{"formula": "amorphous InGaZnO₄ surface model (OH coverage = 6.9 nm⁻²)", "case": "band of the O-H stretch of OH bonded to Hf and In (one mode per cell) at the reacting site after the step O-HfCl3* + H2O → O-HfCl2(OH)* + HCl (earlier: HfCl4 binds at O-H and loses Cl as HCl), 1.2 nm² surface cell", "xc": "GGA-PBEsol", "remark": "not checked against measurements; one small patch, and a learned potential made the glass; other bonds also changed, which the equation doesn't show; the product may have lower forms; rough, from few k-points", "IR intensity per cell summed over both in-plane directions [km/mol]": 10}